Simulation summary

| Formula | Space group | Functional | Remark | Result |
|---|---|---|---|---|
| triclinic C₁₀H₁₀O₅Pb | P-1, triclinic | r2SCAN+rVV10 | - | elastic constant C24 -0.7 GPa; elastic constant C25 -1.0 GPa; elastic constant C26 -5.7 GPa; elastic constant C34 -4.2 GPa; elastic constant C35 -0.7 GPa; elastic constant C36 1.2 GPa |
| monoclinic Ge₅Se₆ | C2/m, monoclinic | r2SCAN | - | elastic constant C11 78.1 GPa; elastic constant C12 20.6 GPa; elastic constant C13 28.4 GPa; elastic constant C22 63.6 GPa; elastic constant C23 22.0 GPa; elastic constant C33 68.8 GPa |
| orthorhombic ThV₂O₆(SeO₃) | Pbcm, orthorhombic | r2SCAN | - | elastic constant C44 44.0 GPa; elastic constant C55 38.4 GPa; elastic constant C66 17.9 GPa |
| MoPt | Pmma | r2SCAN | - | elastic constant C11 584 GPa; elastic constant C12 153 GPa; elastic constant C13 184 GPa; elastic constant C22 557 GPa; elastic constant C23 177 GPa; elastic constant C33 503 GPa |
| orthorhombic ErNiAl₄ | Cmcm, orthorhombic | r2SCAN | - | elastic constant C44 58.4 GPa; elastic constant C55 91.1 GPa; elastic constant C66 74.5 GPa |
| cubic Y₃Ru₄Ge₁₃ | Pm-3n, cubic | r2SCAN | - | elastic constant C11 212 GPa; elastic constant C12 73.5 GPa; elastic constant C44 58.3 GPa |
| monoclinic ZnGaAl₃ | P2₁/m, monoclinic | r2SCAN | elastically unstable | elastic constant C44 23.6 GPa; elastic constant C55 3.7 GPa; elastic constant C66 -8.4 GPa; elastic constant C15 -0.6 GPa; elastic constant C25 0.4 GPa; elastic constant C35 -0.8 GPa |
| gordonite (MgAl₂(PO₄)₂(OH)₂·8H₂O) | - | r2SCAN | - | elastic constant C24 -7.5 GPa; elastic constant C25 0.6 GPa; elastic constant C26 -0.1 GPa; elastic constant C34 -11.2 GPa; elastic constant C35 0.1 GPa; elastic constant C36 -0.9 GPa |
| SbPF6 | Pm | r2SCAN+rVV10 | - | elastic constant C44 7.7 GPa; elastic constant C55 15.4 GPa; elastic constant C66 3.7 GPa; elastic constant C15 -3.5 GPa; elastic constant C25 3.2 GPa; elastic constant C35 -24.1 GPa |
| tetragonal Sr₂Ir₂InSi | P4mm, tetragonal | r2SCAN | - | elastic constant C11 154 GPa; elastic constant C12 44.8 GPa; elastic constant C13 25.9 GPa; elastic constant C33 50.3 GPa; elastic constant C44 28.2 GPa; elastic constant C66 65.2 GPa |
| triclinic C₁₂H₁₂BIN₈Pb | P-1, triclinic | r2SCAN+rVV10 | - | elastic constant C24 1.0 GPa; elastic constant C25 1.2 GPa; elastic constant C26 7.6 GPa; elastic constant C34 -0.2 GPa; elastic constant C35 -1.4 GPa; elastic constant C36 -0.4 GPa |
| triclinic C₁₀H₁₂N₄OS | P-1, triclinic | r2SCAN+rVV10 | - | elastic constant C11 17.4 GPa; elastic constant C12 11.3 GPa; elastic constant C13 10.1 GPa; elastic constant C22 36.7 GPa; elastic constant C23 15.5 GPa; elastic constant C33 20.6 GPa |
| orthorhombic MnInBr₃ | Pnma, orthorhombic | r2SCAN+U+rVV10 | - | elastic constant C44 12.2 GPa; elastic constant C55 11.9 GPa; elastic constant C66 18.1 GPa |
| orthorhombic Ti₃SnC | Cmcm, orthorhombic | r2SCAN | - | elastic constant C44 96.1 GPa; elastic constant C55 103 GPa; elastic constant C66 98.7 GPa |
| monoclinic Ag₂CdGeTe₃Se | Cm, monoclinic | r2SCAN+rVV10 | - | elastic constant C11 66.0 GPa; elastic constant C12 28.5 GPa; elastic constant C13 38.2 GPa; elastic constant C22 70.1 GPa; elastic constant C23 39.7 GPa; elastic constant C33 53.9 GPa |
| AcMgAgP2 | P3m1 | r2SCAN | - | elastic constant C11 131 GPa; elastic constant C12 37.1 GPa; elastic constant C13 43.5 GPa; elastic constant C33 136 GPa; elastic constant C44 38.1 GPa; elastic constant C14 5.4 GPa |
| monoclinic La₃Co₂Al₃ | C2/m, monoclinic | r2SCAN | - | elastic constant C11 112 GPa; elastic constant C12 50.1 GPa; elastic constant C13 14.5 GPa; elastic constant C22 139 GPa; elastic constant C23 40.8 GPa; elastic constant C33 130 GPa |
| CrB-type niobium monoboride | Cmcm, orthorhombic | r2SCAN | - | elastic constant C11 500 GPa; elastic constant C12 140 GPa; elastic constant C13 168 GPa; elastic constant C22 543 GPa; elastic constant C23 123 GPa; elastic constant C33 552 GPa |
| orthorhombic Ca₂GeS₄ | Fddd, orthorhombic | r2SCAN+rVV10 | - | elastic constant C44 12.1 GPa; elastic constant C55 20.7 GPa; elastic constant C66 20.3 GPa |
| cubic Hf₄Fe₇Si₆ | Im-3m, cubic | r2SCAN | - | elastic constant C11 279 GPa; elastic constant C12 113 GPa; elastic constant C44 116 GPa |
| tetragonal Ba₂PdAu₃Ga₄ | P-4m2, tetragonal | r2SCAN | - | elastic constant C11 112 GPa; elastic constant C12 41.7 GPa; elastic constant C13 58.8 GPa; elastic constant C33 84.6 GPa; elastic constant C44 23.4 GPa; elastic constant C66 9.7 GPa |
| NbRuP | Pnma | r2SCAN | - | elastic constant C11 405 GPa; elastic constant C12 209 GPa; elastic constant C13 166 GPa; elastic constant C22 388 GPa; elastic constant C23 194 GPa; elastic constant C33 480 GPa |
| orthorhombic Y₃Ir₂Zn₉ | Immm, orthorhombic | r2SCAN | - | elastic constant C11 171 GPa; elastic constant C12 51.9 GPa; elastic constant C13 94.4 GPa; elastic constant C22 138 GPa; elastic constant C23 89.3 GPa; elastic constant C33 145 GPa |
| C7H6N4Zn | C2/c | r2SCAN+rVV10 | - | elastic constant C46 0.0 GPa |
| Ca4Te3Se | Cmmm | r2SCAN+rVV10 | - | elastic constant C11 81.3 GPa; elastic constant C12 15.3 GPa; elastic constant C13 35.6 GPa; elastic constant C22 102 GPa; elastic constant C23 15.6 GPa; elastic constant C33 80.7 GPa |
| triclinic C₁₈H₂₂Br₄Hg₂S₂ | P-1, triclinic | r2SCAN+rVV10 | - | elastic constant C44 4.2 GPa; elastic constant C55 6.7 GPa; elastic constant C66 6.2 GPa; elastic constant C14 3.6 GPa; elastic constant C15 2.6 GPa; elastic constant C16 -1.7 GPa |
| triclinic Tm₂(C₂O₄)₃·6H₂O | P-1, triclinic | r2SCAN+rVV10 | - | elastic constant C24 -0.1 GPa; elastic constant C25 -5.3 GPa; elastic constant C26 5.8 GPa; elastic constant C34 -18.5 GPa; elastic constant C35 -21.5 GPa; elastic constant C36 24.5 GPa |
| MgRuTeO6 | P42nm | r2SCAN | - | elastic constant C11 261 GPa; elastic constant C12 168 GPa; elastic constant C13 128 GPa; elastic constant C33 416 GPa; elastic constant C44 113 GPa; elastic constant C66 200 GPa |
| monoclinic BaScSe₃ | C2/m, monoclinic | r2SCAN+rVV10 | - | elastic constant C11 52.5 GPa; elastic constant C12 26.4 GPa; elastic constant C13 15.8 GPa; elastic constant C22 101 GPa; elastic constant C23 40.9 GPa; elastic constant C33 55.0 GPa |
| orthorhombic Hf₂Cu₂Sn | Cmmm, orthorhombic | r2SCAN | - | elastic constant C44 65.1 GPa; elastic constant C55 55.3 GPa; elastic constant C66 74.8 GPa |
| monoclinic NiMnTe₄ | P2/m, monoclinic | r2SCAN+rVV10 | - | elastic constant C46 -6.9 GPa |
| rhombohedral Ba₂Ca₅ | R-3m, rhombohedral | r2SCAN | - | elastic constant C11 30.0 GPa; elastic constant C12 8.7 GPa; elastic constant C13 3.3 GPa; elastic constant C33 33.4 GPa; elastic constant C44 6.5 GPa; elastic constant C14 4.9 GPa |